Simulation summary

r2SCAN predicts that Sr2IrPd3As4 (space group P-4m2) has a resistivity times mean free path along worst axis of 78.3 ×10⁻¹⁶ Ω m² and a spin polarisation of current of 2 %. r2SCAN+rVV10 gives V2CTe2 (space group R-3m) a resistivity times mean free path along worst axis of 359 ×10⁻¹⁶ Ω m². r2SCAN predicts that FeRh4In3 (space group P4/mmm) has a resistivity times mean free path along worst axis of 36.1 ×10⁻¹⁶ Ω m². r2SCAN gives Sc2Ga2Al (space group Fdd2) a resistivity times mean free path along worst axis of 29.4 ×10⁻¹⁶ Ω m². r2SCAN predicts that Ag4ZnPd3O8 (space group C2/m) has a resistivity times mean free path along worst axis of 53.5 ×10⁻¹⁶ Ω m² and a spin polarisation of current of -19 %. r2SCAN predicts that YIn2 (space group I41/amd) has a resistivity times mean free path along worst axis of 41.2 ×10⁻¹⁶ Ω m². r2SCAN predicts that YCu2Al4 (space group Pnma) has a resistivity times mean free path along worst axis of 42.0 ×10⁻¹⁶ Ω m². r2SCAN gives UOsB4 (space group Cmmm) a resistivity times mean free path along worst axis of 26.7 ×10⁻¹⁶ Ω m². r2SCAN gives RhCu2Au (space group P4/mmm) a resistivity times mean free path along worst axis of 12.9 ×10⁻¹⁶ Ω m². r2SCAN gives IrPd4In5 (space group P4/mmm) a resistivity times mean free path along worst axis of 12.8 ×10⁻¹⁶ Ω m². r2SCAN predicts that LuPt2Si2 (space group I4/mmm) has a resistivity times mean free path along worst axis of 12.6 ×10⁻¹⁶ Ω m². r2SCAN gives PuNi3-type GdCo3 a resistivity times mean free path along worst axis of 24.6 ×10⁻¹⁶ Ω m² and a spin polarisation of current of -51 %. r2SCAN gives Y3P2S (space group Immm) a resistivity times mean free path along worst axis of 24.0 ×10⁻¹⁶ Ω m². r2SCAN predicts that Rh2PdSb (space group I4/mmm) has a resistivity times mean free path along worst axis of 10.9 ×10⁻¹⁶ Ω m². r2SCAN predicts that Co2AlSi2 (space group P-3m1) has a resistivity times mean free path along worst axis of 22.0 ×10⁻¹⁶ Ω m². r2SCAN gives Zr2VMo3 (space group R-3m) a resistivity times mean free path along worst axis of 17.2 ×10⁻¹⁶ Ω m². r2SCAN gives Rh4IrCu (space group C2/m) a resistivity times mean free path along worst axis of 7.59 ×10⁻¹⁶ Ω m² and a spin polarisation of current of -1 %. r2SCAN gives ordered Li3Mg1.5Zn0.5 (space group P21/m) a resistivity times mean free path along worst axis of 15.3 ×10⁻¹⁶ Ω m². r2SCAN gives Zr3RuGa3 (space group C2/m) a resistivity times mean free path along worst axis of 32.7 ×10⁻¹⁶ Ω m². r2SCAN gives Ti6ZnBi2 (space group P-62m) a resistivity times mean free path along worst axis of 67.5 ×10⁻¹⁶ Ω m². r2SCAN gives La3Ga11 (space group Immm) a resistivity times mean free path along worst axis of 23.0 ×10⁻¹⁶ Ω m². r2SCAN+rVV10 predicts that SrAg2BiSb (space group P4/nmm) has a resistivity times mean free path along worst axis of 205 ×10⁻¹⁶ Ω m². r2SCAN gives CaFeSi3 (space group I4mm) a resistivity times mean free path along worst axis of 34.7 ×10⁻¹⁶ Ω m². r2SCAN gives Sc2MgPd4Sn (space group R-3m) a resistivity times mean free path along worst axis of 22.6 ×10⁻¹⁶ Ω m².